{"compound": "InGa4AlN6", "space_group": "#25", "method": "r2SCAN meta-GGA", "m_e* [m0]": 0.18}
{"compound": "HfSiO4", "space_group": "I41/amd", "system": "+1.5% uniaxial strain along [110], other dimensions held", "method": "DFT (PBEsol)", "remark": "doubtful", "m_e* [m0]": 1.64}